DFT results

[HSE06 on r2SCAN geometries] InGaZnO4 (amorphous, low density, 4.75 g/cm³), O atom (bonded to 2 Ga and 1 Zn; 2.08 Å from the defect) at an O vacancy holding two H (charge +2; as one H on metal and a hydroxyl; the missing O was bonded to 2 In, 1 Ga and 1 Zn; nearest metals Ga at 1.9 Å, In at 2.2 Å, In at 2.6 Å, Zn at 2.6 Å and Zn at 3.5 Å) (remark: such values missed their lab check; a learned potential made the glass): ¹⁷O C_Q = -4.38 MHz